First-principles data

Compound  System  Method  Remark  Stable charge state at the a-InGaZnO4 VBM [e]  Stable charge state with the Fermi level at the conduction band minimum of a-InGaZnO4 [e]
interstitial Cl near the interface of amorphous Al2O3 on amorphous InGaZnO4  0.9 Å into the amorphous InGaZnO4 from interface 1, bonded to 1 Ga + 1 Zn at charge +1, bonded to 1 Ga + 1 Zn at charge -1  DFT-HSE06  one site in one model; shallow levels aren't counted; includes a wider rearrangement of the stack; the defect moves or rebonds away from this site  1  -1